Calculated properties

Formula; Space group; Case; Functional; Remark; Result
4H-carborundum; -; pair made of an arsenic atom occupying a silicon lattice site and the hydrogen interstitial, hexagonal Si site, spin moment 0 μB in charge state +2 and 1 μB in charge state +1, metastable in charge state +1; DD-r²SCAN; "one charge is never the lowest (negative U); the pair isn't bound at some charges; one vibration describes it poorly; such values missed their lab check"; "HR factor, q = +2, starting at the q = +1 geometry 19; ħΩ (charge +2, +2/+1 configuration coordinate) 142 meV; ħΩ (charge +1, +2/+1 configuration coordinate) 75 meV"
w-aluminium nitride; -; pair made of a magnesium atom occupying an aluminum lattice site and the hydrogen interstitial, total magnetic moment 0 μB for q = 0 and 1 μB for q = -1, metastable configuration at q = -1; r²SCAN; "one charge is never the lowest (negative U); one vibration describes it poorly; from an extrapolated curve; such values missed their lab check"; HR factor, q = -1, starting at the q = 0 geometry 29
alpha-aluminium oxide; -; tellurium atom occupying an oxygen lattice site, total spin moment of 0 μB in the 0 charge state and 1 μB in the -1 charge state; DD-r²SCAN; "one charge is never the lowest (negative U); one vibration describes it poorly; from an extrapolated curve; such values missed their lab check"; HR factor, q = -1, starting at the q = 0 geometry 100
quartz (silicon(IV) oxide); P3221, trigonal; pair made of a tin atom occupying a silicon lattice site and the silicon vacancy, total spin moment of 0 μB in the -2 charge state and 1 μB in the -3 charge state; HSE; "the same atoms are lower as another defect; a lower electronic state was found; it has rearranged away from the named sites; one charge is never the lowest (negative U); an unsure charge correction; one vibration describes it poorly; from an extrapolated curve; such values missed their lab check"; HR factor, q = -3, starting at the q = -2 geometry 46
ZB gallium monoarsenide; -; pair made of a zinc atom occupying a gallium lattice site and the arsenic vacancy, total spin moment of 1 μB in the -1 charge state and 0 μB in the -2 charge state; r²SCAN; "one charge is never the lowest (negative U); one vibration describes it poorly; such values missed their lab check"; "HR factor, q = -1, starting at the q = -2 geometry 41; ħΩ (charge -1, -1/-2 configuration coordinate) 8 meV; HR factor, q = -2, starting at the q = -1 geometry 35; ħΩ (charge -2, -1/-2 configuration coordinate) 13 meV; full width at half maximum of the emission band at 0 K for hole capture at charge -2 0.11 eV"
baddeleyite (zirconium oxide); -; nickel atom occupying a zirconium lattice site, total spin moment of 2 μB in the -2 charge state and 1 μB in the -3 charge state; HSE; "one vibration describes it poorly; from an extrapolated curve; such values missed their lab check"; HR factor, q = -3, starting at the q = -2 geometry 72
baddeleyite-type hafnium dioxide; -; pair made of a magnesium atom occupying a hafnium lattice site and the oxygen vacancy, O site, CN = 3 (Hf), d_avg = 2.08 Å, M = 0 μB (q = +2), 1 μB (q = +1); r²SCAN; "one charge is never the lowest (negative U); one vibration describes it poorly; from an extrapolated curve; such values missed their lab check"; HR factor, q = +2, starting at the q = +1 geometry 36
c-boron nitride; -; boron self-interstitial, total spin moment of 0 μB in the +3 charge state and 1 μB in the +2 charge state; HISS; "one charge is never the lowest (negative U); one vibration describes it poorly; from an extrapolated curve; such values missed their lab check"; HR factor, q = +2, starting at the q = +3 geometry 36
wurtzite GaN; P63mc; Ca on Ga's site next to P on N's site, net spin 0 μB at charge +1 and 1 μB at charge 0, in a metastable form at charge +1; DD-r²SCAN; "it has rearranged away from the named sites; one vibration describes it poorly; from an extrapolated curve; such values missed their lab check"; HR factor, q = +1, starting at the q = 0 geometry 32